Calculated properties

CrPt2Al (P4/mmm); DFT (r2SCAN); N(E) within ~0.4 eV of E_F: 0.462 states/eV per atom; spin polarisation in the vicinity of the Fermi level: 38.67 %; G_VRH: 84.14 GPa; modulus of elasticity (Hill average): 220.7 GPa; single-crystal elastic constant C11: 281.9 GPa; single-crystal elastic constant C12: 129.4 GPa
Zr2VAl3 (R-3m), neutral V-on-Al antisite, 24-atom cell; DFT-PBEsol; N(E) within ~0.4 eV of E_F: 0.930 states/eV per atom
LaRu2Si2N (I4/mmm); optB86b-vdW; N(E) within ~0.4 eV of E_F: 0.367 states/eV per atom
TaMo2 (P4/mmm), neutral molybdenum vacancy defect (Vac_{Mo}) (next to 10 Mo and 4 Ta), supercell of 24 atoms; HSEsol; N(E) within ~0.4 eV of E_F: 0.558 states/eV per atom
CeNiAl3Si (Cm); DFT (r2SCAN) (remark: doubtful: the average over energy may be far from the value at the Fermi level itself, and can even change the other way); N(E) within ~0.4 eV of E_F: 1.091 states/eV per atom
MgPt2Al (I4/mmm), neutral Al vacancy, 32-atom cell; LAK; N(E) within ~0.4 eV of E_F: 0.206 states/eV per atom
Hf2CuSi4 (Cmcm); BEEF-vdW; N(E) within ~0.4 eV of E_F: 0.257 states/eV per atom
B2 ZnZr; DFT (r2SCAN); N(E) within ~0.4 eV of E_F: 0.434 states/eV per atom
CaAg2Cu9 (C2/m); r2SCAN+SOC; N(E) within ~0.4 eV of E_F: 0.315 states/eV per atom
Zr4GaSnN2 (P-6m2); r2SCAN-L; N(E) within ~0.4 eV of E_F: 0.423 states/eV per atom
BaCaZnIn (F-43m), sodium substitutional on calcium (Na_{Ca}), 1 in every 8 substituted; hybrid DFT (HSE06) (remark: doubtful); N(E) within ~0.4 eV of E_F: 0.651 states/eV per atom
Co3Si2 (P-3m1), antimony substitutional on silicon (Sb_{Si}), 1 in every 12 substituted; r2SCAN+SOC; N(E) within ~0.4 eV of E_F: 0.381 states/eV per atom